DFT results

Ti4CrCo10Ge5 [R-3m] by r²SCAN -> magnetisation 0.58 T, spin polarisation at Fermi level 100 %
antiperovskite Cr3AsN by r²SCAN -> magnetisation 0.21 T, spin polarisation at Fermi level -13 %
PaBr3 [P-1] by r2SCAN+rVV10 -> magnetisation 0.17 T
Mg2Co5SnB2 [P4/mbm] by r²SCAN -> magnetisation 0.006 T, spin polarisation at Fermi level -19 %
K5Hg3F12 [P-62m] by r²SCAN -> magnetisation 0.033 T, spin polarisation at Fermi level -100 %
Zr3CoAl3Sn2 [P-62m] by r²SCAN -> magnetisation 0.11 T, spin polarisation at Fermi level -15 %
LiAc2PdO6 [P21/c] by r²SCAN -> magnetisation 0.093 T, spin polarisation at Fermi level -100 %
Sc8CuSe3 [Pm] by r²SCAN -> magnetisation 0.024 T, spin polarisation at Fermi level -3 %
NiPd3 [I4/mmm] by r²SCAN -> magnetisation 0.42 T, spin polarisation at Fermi level -65 %
Ti2Sn [Cmcm] by r²SCAN -> magnetisation 0.013 T, spin polarisation at Fermi level -37 %
CsCe2Se5 [Cmcm] by r2SCAN+rVV10 -> magnetisation 0.004 T, spin polarisation at Fermi level -35 %
Fe4Rh4Pt5 [I4/m] by r²SCAN -> magnetisation 1.16 T, spin polarisation at Fermi level -13 %